LiF (space group Fm-3m), (110) surface, 12.9 Å film by r2SCAN → ionization potential 7.6 eV [expt.: LiF (Fm-3m): ionisation energy = 12.3 eV (approximate; called work function, vacuum level to valence band top)]